Calculated properties

Formula; Symmetry; System; experiment; Functional; Remark; Result
aqueous Si-Si cleavage reaction between HF and the SiH2(SiH3)-SiH3 cluster model of silicon; -; 2 added explicit waters, c(etchant) = 1 mol/L, along the associative path; -; DLPNO-CCSD(T)/CBS//B3LYP-D4 plus ωB97M-V/SMD solvation; "this method missed its lab check; the change with temperature is unreliable"; log10 of the Eyring rate constant per bond (s⁻¹) at 80 °C and 1 M etchant -9.1
rutile TiO2; #136; Rh_Ti, total magnetic moment 3 μB for q = +2 and 2 μB for q = +1; -; DFT-HSE06; "depends on the cell's size; the host also self-traps holes; from an extrapolated curve; such barriers missed their lab check, and real ones can be far lower"; "classical hole capture barrier at charge +1 from the configuration coordinate diagram 0.10 eV; hole capture barrier from Marcus theory (initial charge state +1) 0.06 eV"
amorphous In-Zn oxide (In:Zn = 5:1); -; In atom (bonded to 5 O at 2.06 to 2.17 Å), defect-free, quenched sample 3; -; LAK on r²SCAN geometries; "such values missed their lab check, which had only other elements; a learned potential made the glass"; ¹¹⁵In quadrupole coupling C_Q (eQV_zz/h) 233 MHz
Ni; #225; (465) facet, stepped surface with (111) terraces, unreconstructed; Ni (Fm-3m): mean surface energy = 2.28 J/m² (solid-vapor surface); r²SCAN+rVV10 on rescaled PBEsol geometries; not checked against measurements; surface energy σ 2.66 J/m^2